Interstitial As in hexagonal GaN (net charge +3 e) was studied in DFT-PBEsol (remark: rough, as an atom is too loosely held to be harmonic), where its As–N stretching force constant for the nearest N atom equals 17.7 eV/Å², its As–N stretching force constant for the 2nd nearest N atom equals 2.3 eV/Å², its spring constant for stretching between arsenic and the 3rd closest nitrogen atom equals 0.2 eV/Å², its bond-stretching force constant k between As and its 4th closest N atom equals -0.2 eV/Å², its longitudinal force constant ΦL(As–Ga) for the 2 Ga atoms nearest to As equals 8.1 eV/Å² and its spring constant for stretching between arsenic and the 3rd closest gallium atom equals 8.2 eV/Å².